* NaLiAl2Te4 (I-4): r²SCAN r2SCAN electronic dielectric constant 5.33
* Ni2KSe2 (#139): r2SCAN+rVV10 maximum local moment m_max 0.94 Bohr magnetons, volume magnetization μ0M 0.27 T, absolute DOS spin polarization at EF 26 %, energy change from FM to the most stable non-FM ordering 9 meV per magnetic atom
* Ir3CaB2 (#191): r²SCAN volumetric mass density 13.32 g cm⁻³, energy above the convex hull of competing phases 10 meV per atom, atomisation energy per atom 6.62 eV/atom, Fermi-level density of states 0.16 per eV per atom
* Lu6Sr2O11 (#6): r²SCAN volumetric mass density 9.06 g cm⁻³, energy above the convex hull of competing phases 66 meV per atom, atomisation energy per atom 6.83 eV/atom